Computed values

Q: What does GW (G0W0@PBE) give for orthorhombic YAl$_{3}$N$_{4}$ [Cmmm, no. 65] (+3% biaxial strain in the (001) plane, other dimensions held)?
A: The calculated smallest direct gap is 2.734 eV.

Task: estimate the DFT-HSE06 result for RbZnF3 [Pm-3m] (on the lattice of RbNiF3).
Answer: calculated band gap 6.71 eV